We ran PET-MAD-S 1.6 (machine-learned potential) on the (110) surface of Hf5RuRh4 [P4/mmm] (7.0 Å film) and found that its surface formation energy is 1.9 J/m^2.
When the point defect Rh_Si⁰ (5-fold site) in tetragonal MgLa2Rh4Si3 [#115] (pure-element reservoirs, 30-atom supercell) is calculated with GGA-PBEsol, the defect formation enthalpy ΔH_f is 2.3 eV.
We ran optB86b-vdW on hexagonal CaNi2Zn3 [#191] and found that its average DOS within approximately ±0.4 eV of the Fermi level is 0.495 states/eV per atom.
We ran rVV10 on a sheet of InSb3S2Te4 [P1] (1 layer) and found that its direction-averaged hole mass m_h (harmonic mean) is 0.466 mₑ.
We ran HSE on triclinic Mn2CuAs2O8 [#2] (remark: doubtful: it includes the strain energy of another functional's geometry) and found that its formation enthalpy is -1.5 eV per atom.
When the (100) surface of Nb4Pt [C2/m] (13.2 Å film) is calculated with r²SCAN, the surface formation energy is 3.2 J/m^2.
We ran r²SCAN+D3(BJ) on tetragonal Hf2Pt2AlSb [#122] and found that its calculated electronic band gap is 1.2 eV.
When Sn substituting for Pt in A15 V3Pt [Pm-3n] (1 in 8) is calculated with r²SCAN, the length of lattice vector a is 4.801 Å, the mean dopant–neighbour distance over the 12 closest atoms is 2.723 Å and the ΔV_atom/V_atom is 1.117 %.